Computed values

Task: estimate the r2SCAN+rVV10 result for the ligand transfer F* + SiCl2(CH3)2 → Cl* + SiFCl(CH3)2, which hands Cl to a top Hf atom (originally bonded to 5 F and 1 O) on amorphous HfO2 with 6.7 F per nm² (1.19 nm² cell) (remark: not checked against measurements; one patch of a glass that a learned potential made; the surface is metastable, as it has a lower form).
Answer: adsorption energy before reaction (negative if bound) -0.98 eV, reaction energy (from the separated reactants to the separated products) -0.23 eV, reaction energy (from the separated reactants to the adsorbed products, before desorption) -0.82 eV and desorption energy of the gaseous product 0.60 eV

Task: estimate the rev-vdW-DF2//r2SCAN+rVV10 result for the etch step (*O)3SiCl + HCl(g) → (*O)2SiCl2 + *OH (HCl breaking the Si-O back bond) on a-SiO$_{2}$ (4.1 OH/nm²) (surface Si with pre-reaction bonds to O of 1.61, 1.62 and 1.64 Å and to Cl of 2.04 Å, of which the 1.64 Å one breaks, lateral cell area 1.45 nm²) (remark: not checked against measurements; one patch of a glass that a learned potential made; one site of one small amorphous model; the reference surface relaxed to a lower form; the surface is metastable, as it has a lower form).
Answer: adsorption energy before reaction (negative if bound) -0.43 eV, reaction energy (from the separated reactants to the product) -0.62 eV and reaction energy (from the separated reactants to the product, at the best site found) -1.01 eV

Q: What does r2SCAN+rVV10 give for the reaction N-MoCl4* + NH3 → N-MoCl3(NH2)* + HCl (co-reactant's ligand exchange; following N-H* + MoCl5 → N-MoCl4* + HCl; the grafted Mo is bonded to one N of the surface; one surface proton has also moved) on β-phase Si$_{3}$N$_{4}$(0001) with surface group densities of 6.0 nm⁻² (NH$_{2}$) and 6.0 nm⁻² (NH) (1.50 nm² simulation cell) (remark: not checked against measurements)?
A: The adsorption energy before reaction (negative if bound) is -0.91 eV.

Q: What does ωB97M-V//r2SCAN+rVV10 give for the reaction O-Hf(NEtMe)3* + H2O → O-Hf(NEtMe)2(OH)* + HNEtMe (co-reactant's ligand exchange; following O-H* + Hf(NEtMe)4 → O-Hf(NEtMe)3* + HNEtMe; the grafted Hf is bonded to one O and two OH of the surface) on OH-terminated α-Al$_{2}$O$_{3}$(0001) with a bridging-OH coverage of 15.3 per nm² (1.37 nm² simulation cell) (remark: not checked against measurements)?
A: The adsorption energy before reaction (negative if bound) is -0.61 eV, the reaction energy (from the separated reactants to the separated products) is -0.65 eV, the reaction energy (from the separated reactants to the separated products, at the best site found) is -0.74 eV, the reaction energy (from the separated reactants to the adsorbed products, before desorption) is -1.28 eV and the desorption energy of the gaseous product is 0.63 eV.

Q: What does RPBE//r2SCAN+rVV10 give for the etch step Cl2(g) → Cl (held as an anion, near the surface but with no covalent bond to it) + Cl (on the site's own Si and its neighbour Si), with the surface's Si-Si (the named bond) parted (the first reaction of Cl2 near the Si-Si dimer bond of (*Si)2(*SiCl)SiCl) on Cl-terminated Si(100)-(2×1), one Cl per dimer atom (in-plane supercell area: 1.18 nm2) (remark: not checked against measurements)?
A: The adsorption energy before reaction (negative if bound) is 0.12 eV and the reaction energy (from the separated reactants to the product) is 0.79 eV.

Task: estimate the HSE06-D3(BJ)//r2SCAN+rVV10 result for the reaction Si2H6(g) → Si2H5* + H* (dissociative adsorption) at the two atoms of one dimer (bare Si and bare Si) on clean Si(001)-2×1, with one C atom just under the site (2.36 nm² cell) (remark: not checked against measurements).
Answer: adsorption energy before reaction (negative if bound) -0.79 eV and reaction energy (from the separated reactants to the product) -2.71 eV

Q: What does RPBE//r2SCAN+rVV10 give for the ligand transfer O* + SF4 → O-SF3* + F*, which hands F to a top Zn atom (originally bonded to 3 O) on pristine wurtzite ZnO(10$\bar{1}$0) (in-plane supercell area: 1.34 nm2) (remark: not checked against measurements)?
A: The adsorption energy before reaction (negative if bound) is -0.46 eV and the reaction energy (from the separated reactants to the product) is -0.48 eV.

Task: estimate the RPBE//r2SCAN+rVV10 result for the reaction SiH4(g) → SiH3* + H* (dissociative adsorption; SiH3 goes to the Al adatom and H to the Al rest atom) at an adatom and the nearest rest atom (bare Al and bare Al) on clean AlN(0001)-2×2 with Al adatoms (1.00 nm² cell) (remark: not checked against measurements).
Answer: adsorption energy before reaction (negative if bound) 0.03 eV

Task: estimate the r2SCAN+rVV10 result for the reaction MoO2Cl2 → MoO2Cl* + Cl* (dissociative adsorption) on bare rutile SnO2(110) (1.29 nm² simulation cell) (remark: not checked against measurements; sensitive to the slab's thickness).
Answer: adsorption energy before reaction (negative if bound) -2.04 eV, reaction energy (from the separated reactants to the product) -2.43 eV and reaction energy (from the separated reactants to the product, at the best site found) -3.40 eV

Task: estimate the r2SCAN+rVV10 result for the reaction PH3(g) → PH2* + H* (dissociative adsorption) at the two atoms of one dimer (bare Ge and bare Ge) on clean strained Ge(001)-(2×1), ε$_{∥}$ = −3.0% (2.41 nm² simulation cell) (remark: not checked against measurements).
Answer: adsorption energy before reaction (negative if bound) -1.05 eV and reaction energy (from the separated reactants to the product) -1.54 eV

Task: estimate the RPBE//r2SCAN+rVV10 result for the reaction AsH3(g) → AsH2* + H* (dissociative adsorption; AsH2 goes to the Ga atom and H to the Ge atom) at the two atoms of one dimer (bare Ge and bare Ga) on bare germanium (001) wafer surface, 2×1 reconstructed (2.56 nm² simulation cell) (remark: not checked against measurements; the adsorbed state is at another site).
Answer: adsorption energy before reaction (negative if bound) -0.19 eV

Task: estimate the r2SCAN+rVV10 result for the etch step F2(g) → F (on a further Ge) + F (on its neighbour Ge and a further Ge), with the surface's Ge-Ge parted (the first reaction of F2 near the Si-Ge back bond of (*Ge)2SiF2; once the site has reacted with 1 F2) on Si0.5Ge0.5(100)-(2×1), with one F on each dimer atom (at a site where one Ge atom starts bonded to Si at 2.37, Ge at 2.43, Ge at 2.44, Ge at 2.44 Å, 1.22 nm² cell) (remark: not checked against measurements; one random arrangement of the alloy).
Answer: adsorption energy before reaction (negative if bound) -0.23 eV and reaction energy (from the separated reactants to the product) -4.68 eV